Calculated properties

## Au4V (I4/mmm, tetragonal), +3% equibiaxial strain in (001)
LDA (VWN) results
average DOS within approximately ±0.2 eV of the Fermi level: 0.670 states/eV per atom

## Ga2Au2Ba (I4/mmm, tetragonal)
PET-OMat-S (machine-learned potential) results
bulk modulus: 56 GPa